Simulation summary

crystal; space group; method; result
rhombohedral Pd₆RhSr₁₂; R-3, No. 148; r²SCAN; "V_zz(Rh) -2.93 ×10²¹ V/m²; η of the EFG at Rh 0.00; V_zz(Pd) 3.41 ×10²¹ V/m²; η of the EFG at Pd 0.93; Pd quadrupolar coupling constant C_Q (absolute value) 54.5 MHz; highest Pd NQR frequency 14.6 MHz"
ScCo3Si2; P6/mmm; r²SCAN; "V_zz(Sc) 1.02 ×10²¹ V/m²; η of the EFG at Sc 0.00; Sc quadrupolar coupling constant C_Q (absolute value) 5.43 MHz; highest Sc NQR frequency 1.16 MHz; V_zz(Co) -2.06 ×10²¹ V/m²; η of the EFG at Co 0.55"
trigonal AcGeMoO₆; P312, No. 149; r²SCAN+U; "V_zz(Ac) -10.4 ×10²¹ V/m²; η of the EFG at Ac 0.01; V_zz(Ge) -0.169 ×10²¹ V/m²; η of the EFG at Ge 0.30; Ge quadrupolar coupling constant C_Q (absolute value) 0.801 MHz; highest Ge NQR frequency 0.132 MHz"
monoclinic Ag₂GeHgSTe₃; Cm, No. 8; r²SCAN+rVV10; "V_zz(Ag) -7.80 ×10²¹ V/m²; η of the EFG at Ag 0.75; V_zz(Ge) -3.19 ×10²¹ V/m²; η of the EFG at Ge 0.34; Ge quadrupolar coupling constant C_Q (absolute value) 15.1 MHz; highest Ge NQR frequency 2.50 MHz"
monoclinic As₂LaRh₂; C2/m, No. 12; r²SCAN; "V_zz(La) 10.3 ×10²¹ V/m²; η of the EFG at La 0.43; La quadrupolar coupling constant C_Q (absolute value) 51.1 MHz; highest La NQR frequency 10.7 MHz; V_zz(Rh) 3.37 ×10²¹ V/m²; η of the EFG at Rh 0.88"
tetragonal GaPt₉Ti₂; P4/mmm, No. 123; r²SCAN; "V_zz(Ti) 0.14 ×10²¹ V/m²; η of the EFG at Ti 0.00; Ti quadrupolar coupling constant C_Q (absolute value) 0.849 MHz; highest Ti NQR frequency 0.182 MHz; V_zz(Ga) 0.69 ×10²¹ V/m²; η of the EFG at Ga 0.00"
hexagonal Rh₃Sc₇; P6₃mc, No. 186; r²SCAN; "V_zz(Rh) 9.68 ×10²¹ V/m²; η of the EFG at Rh 0.15"
Ba3BiSc2O9; P-3m1; r²SCAN; "V_zz(Bi) -0.69 ×10²¹ V/m²; η of the EFG at Bi 0.00; Bi quadrupolar coupling constant C_Q (absolute value) 7.05 MHz; highest Bi NQR frequency 1.18 MHz; V_zz(Sc) -0.08 ×10²¹ V/m²; η of the EFG at Sc 0.00"
CrCo6Ga5; Cmmm; r²SCAN; "V_zz(Cr) 0.72 ×10²¹ V/m²; η of the EFG at Cr 0.81; Cr quadrupolar coupling constant C_Q (absolute value) 2.61 MHz; highest Cr NQR frequency 1.44 MHz"
cubic Au₄InLa; F-43m, No. 216; r²SCAN; "V_zz(La) 0.00 ×10²¹ V/m²; V_zz(In) 0.00 ×10²¹ V/m²"
orthorhombic CaFKNb₂O₆; Imma, No. 74; r²SCAN; "V_zz(K) -1.64 ×10²¹ V/m²; η of the EFG at K 0.14; K quadrupolar coupling constant C_Q (absolute value) 2.39 MHz; highest K NQR frequency 1.20 MHz; V_zz(Ca) -6.48 ×10²¹ V/m²; η of the EFG at Ca 0.19"
Zr3FeIr2; Cmmm; r²SCAN; "V_zz(Fe) 0.83 ×10²¹ V/m²; η of the EFG at Fe 0.04"
monoclinic IrP₆Rh; C2/m, No. 12; r²SCAN; "V_zz(Rh) -3.43 ×10²¹ V/m²; η of the EFG at Rh 0.13"
hexagonal molybdenum sulfoselenide; P-6m2, No. 187; r²SCAN+rVV10; "V_zz(Se) -9.95 ×10²¹ V/m²; η of the EFG at Se 0.00; V_zz(S) -5.78 ×10²¹ V/m²; η of the EFG at S 0.00; S quadrupolar coupling constant C_Q (absolute value) 9.70 MHz; highest S NQR frequency 4.85 MHz"
trigonal NbPdTi; P-3m1, No. 164; r²SCAN; "V_zz(Ti) 0.71 ×10²¹ V/m²; η of the EFG at Ti 0.00; Ti quadrupolar coupling constant C_Q (absolute value) 4.23 MHz; highest Ti NQR frequency 0.905 MHz; V_zz(Nb) -5.85 ×10²¹ V/m²; η of the EFG at Nb 0.00"
orthorhombic CuIn₃; Pnma, No. 62; r²SCAN; "V_zz(Cu) 0.63 ×10²¹ V/m²; η of the EFG at Cu 0.81; Cu quadrupolar coupling constant C_Q (absolute value) 3.33 MHz; highest Cu NQR frequency 1.84 MHz"